DFT results

| Compound | Space group | Case | Theory | Remark | Substitution energy [eV] |
|---|---|---|---|---|---|
| CaCu4As2 | R-3m | Zn(Cu) (next to 4 As and 6 Cu), 1 in 16 | GAM | doubtful: it includes the strain energy of another functional's geometry | 0.2 |
| KTaN2 | I-42d | O(N), 1 in 16 | MACE-MPA-0 (machine-learned potential) | - | -2.9 |
| B3 beryllium telluride | - | Fe(Be), 1 in 16 | r²SCAN+rVV10 | doubtful: the run may have ended in a false, metastable or unconverged electronic or spin state | 1.6 |
| platinum monoboride | R-3m | Ga(B), 1 in 14 | r²SCAN+SOC | - | 0.6 |
| chalcopyrite copper aluminum diselenide | - | P(Cu), 1 in 10 | r2SCAN | - | 3.0 |
| TiAl2 | Cmmm | Sb(Al) (site 1 of 3), 1 in 24 | r2SCAN | - | 1.1 |
| InGa2P3 | Pmn21 | Ge(P) (next to 1 Ga and 3 In), 1 in 12 | PET-MAD-S 1.6 (machine-learned potential) | - | 1.6 |
| B20 cobalt monosilicide | - | Fe(Si), 1 in 16 | r²SCAN+rVV10 | - | 1.6 |
| TiPt9Pd2 | P4/mmm | In substituting for Pd, 1 in 4 | PBEsol | - | -1.2 |
| La2Zn5Sn | P21/m | Y(La) (15-fold site), 1 in 8 | PET-OMat-S (machine-learned potential) | - | 0.1 |
| AgInGeS4 | I-4 | P(S), 1 in 20 | MACE-MPA-0 (machine-learned potential) | - | 1.3 |
| RbPS3 | Immm | Sn substituting for P, 1 in 8 | LDA | doubtful: it includes the strain energy of another functional's geometry | 1.4 |